Crystal  Symmetry  Case  experiment  Functional  Calculated band gap [eV]
rhombohedral PbBi$_2$S$_4$  R$\bar{3}$m  with the lattice vectors of CaBi$_2$S$_4$  -  M05  2.15
tetragonal K$_2$GeCl$_6$  I4/m  shear strain of +4.5% between the [100] and [001] directions  -  WC  1.98
tetragonal NaLiRaSnSe$_4$  I$\bar{4}$  uniaxial [001] strain of +3.6%, laterally clamped  -  DD-PBE0  3.21
Mg3BN3  P4/mmm  +1.5% biaxial strain in the (001) plane  -  r²SCAN0  2.13
cubic LiYAuGa  F$\bar{4}$3m  -  -  M06-SX  0.39
baddeleyite-type TiO2  P21/c  -  TiO2 (phase not stated): band gap 3.04 eV  LDA+U  2.33
Br2ICl  C2/m  -3% biaxial strain in the (001) plane  -  r²SCAN+D3(BJ)  1.18
tetragonal La$_3$Ga$_2$  I4/mmm  -  -  optB88-vdW  0.00
tetragonal ordered Li$_{0.5}$K$_{0.5}$AlS$_2$  I$\bar{4}$  -  -  DFT (LDA)  3.24
tetragonal SrAlPd$_2$Ga  I$\bar{4}$m2  -  -  hybrid DFT (HSE06)  0.00
tetragonal ordered Ta$_{0.5}$Nb$_{0.5}$CoSi  P$\bar{4}$m2  -1.5% biaxial strain parallel to (001)  -  DFT (r2SCAN)  1.17
monoclinic Ag$_2$CdSiSe$_2$Te$_2$  C2  -  -  HISS+SOC  1.52